DFT results

[r2SCAN+rVV10] Si(100)-2×1 with the dangling bond of every dimer atom saturated by one H, etch step F2(g) → F (on the site's neighbour Si) + F (on the site's neighbour Si), with the surface's Si-Si and Si-Si parted (the first reaction of F2 near the C-Si back bond of (*Si)2(*SiH)CH; C in place of the reacting Si atom), computational cell spanning 1.18 nm² in the surface plane (remark: this method missed its lab check on barriers; another bond may react more easily; no saddle was found): Ea from the start of the path = 0.00 eV
[rev-vdW-DF2//r2SCAN+rVV10] anatase TiO2(101) fluorinated to 5.2 terminal plus 5.2 bridging F per nm², etch step *TiF2 + HCl(g) → *TiF2-Cl + H (on 1 O) (HCl splitting its H-Cl bond), computational cell spanning 1.16 nm² in the surface plane (remark: not checked against measurements): reaction barrier measured from the adsorbed initial state = 1.31 eV, transition-state energy relative to the separated reactants = 1.15 eV, Ea,rev = 0.10 eV, overall energy barrier (largest rise from any state to a later one) = 1.31 eV
[rev-vdW-DF2//r2SCAN+rVV10] hydroxylated α-cristobalite SiO2(101) (single silanols, 4.9 OH/nm²), reaction O-SiH3* + Me2NNH2 → O-SiH2(NHNMe2)* + H2 (co-reactant's ligand exchange; following O-H* + SiH3(NiPr2) → O-SiH3* + HNiPr2; the grafted Si is bonded to one O of the surface), calculated in a cell of 1.63 square nanometers (remark: r2SCAN+rVV10 missed its lab check on barriers): ΔE‡ relative to the adsorbed reactants = 1.41 eV, transition-state energy relative to the separated reactants = 0.50 eV, backward activation energy from the adsorbed product complex = 1.43 eV
[rev-vdW-DF2//r2SCAN+rVV10] Ta(110) with 3.3×10¹⁴ cm⁻² F adsorbed on the terrace, etch step *TaF + *F → TaF2(g) (the Ta is an adatom, and takes F from the terrace), simulation cell with a 1.23 nm² cross-section parallel to the surface (remark: not checked against measurements; a higher saddle may lie on the way; its electronic state is in doubt): Ea = 0.53 eV, backward barrier from the adsorbed product state = 0.46 eV
[rev-vdW-DF2//r2SCAN+rVV10] β-Si3N4(0001) with NH2 and NH coverages of 6.0 and 6.0 nm⁻², etch step (*N)2(*NH)Si(SH) + HF(g) + H2O(g) → (*N)2SiF(SH) + *NH2 + H2O(g) (HF breaking the Si-N back bond (to *NH), with H2O as the proton's relay), computational cell spanning 1.50 nm² in the surface plane (remark: r2SCAN+rVV10 missed its lab check on barriers; a higher saddle may lie on the way; a proton is already shared or passed in the adsorbed state; the path runs on past a lower adduct): reaction barrier measured from the adsorbed initial state = 2.24 eV, largest forward energy span between any two states of the reaction profile, including desorption = 2.69 eV
[HSE06-D3(BJ)//r2SCAN+rVV10] Ge(110), with one F on each top Ge atom, etch step (*Ge)(*GeF)2GeF + NH3(g) → (*Ge)(*GeF)2Ge(NH2) + HF(g) (NH3 replacing F), 1.36 nm² cell (remark: r2SCAN+rVV10 missed its lab check on barriers): reaction barrier with respect to the adsorbed reactant = 0.66 eV, transition-state energy relative to the separated reactants = -0.24 eV, reverse barrier from an intermediate = 0.28 eV, effective activation energy Ea,eff (largest uphill climb from any state to a later one, desorption included) = 0.95 eV
[RPBE//r2SCAN+rVV10] otherwise clean 1 ML Ge/Si(001)-(2×1), reaction SiH2Cl* → SiH2* + Cl* (decomposition of an adsorbed fragment; the group's Cl moves to a surface Ge atom that is three or more bonds from its site, and its Si atom bonds to a surface Ge atom that is two bonds from its site) at the two atoms of one dimer (Ge-SiH2Cl and Ge-Cl), cell cross-section 2.36 nm² parallel to the surface (remark: r2SCAN+rVV10 missed its lab check on barriers; the reference surface relaxed to a lower form): Ea = 0.93 eV
[RPBE//r2SCAN+rVV10] hydroxylated α-Al2O3(0001), with 15.3 bridging OH per nm², reaction O-H* + TaF5 → O-TaF4* + HF (first ligand exchange), 1.37 nm² cell (remark: r2SCAN+rVV10 missed its lab check on barriers): ΔE‡ relative to the adsorbed reactants = 1.19 eV, transition-state energy relative to the separated reactants = 0.51 eV, backward activation energy from the adsorbed product complex = 1.17 eV, maximum rise in energy from any state to a later one on the full reaction and desorption profile = 1.19 eV